Ni2CsSe3 in R-3m, #166 by DFT-r2SCAN => ion-clamped dielectric constant 12.53
In2LaSrAs3 in P21/m, #11 by r2SCAN+rVV10 => V/N 29 Å³ per atom
GaZnLi2 in F-43m, #216 by DFT-PBEsol => formation energy from the elements -0.3 eV atom⁻¹
In3AuBa in I4mm, #107 by DFT-r2SCAN => V/N 28 Å³ per atom